Within r2SCAN+rVV10, AgIrTe2 in R-3m, no. 166 is found to have a DOS effective mass md* of the conduction band of 0.85 m_0, an effective density of states in the conduction band at 300 K of 2e+19 cm⁻³, an energy of the next conduction band above the lowest one of 2.25 eV, a hole mass of 1.3 m_0, a hole DOS effective mass of 3.5 m_0 and a Nv at 300 K of 1.6e+20 cm⁻³.
Br8PuRb2Sr in P-1, no. 2 was studied in r2SCAN+U, where its opposite-spin valence band edge below the VBM equals 0.03 eV and its opposite-spin conduction band edge above the CBM equals 1.22 eV.